| Formula | System | Functional | Remark | Result |
|---|---|---|---|---|
| gas-phase silylation Ti(N(CH3)2)2Cl2 + Si2H6 → Ti(N(CH3)2)(SiH3)Cl2 + SiH3N(CH3)2 | - | PW6B95-D3(BJ)//ωB97X-D3(BJ) | not checked against measurements | activation enthalpy at 298 K (from separated reactants, singlet path) 82.1 kJ/mol |
| clean Al(111) | ordered monolayer of the sulfonic acid C8H18O3S (R-SO3H → RSO3* + ½ H2, R = octyl), 4.15 molecules per square nanometre, with 2 in the computational cell | BEEF-vdW on rev-vdW-DF2 geometries | this kind of calculation missed its lab check; such changes were mostly too negative; a thicker slab binds a little more weakly | change in work function on coating -0.75 eV |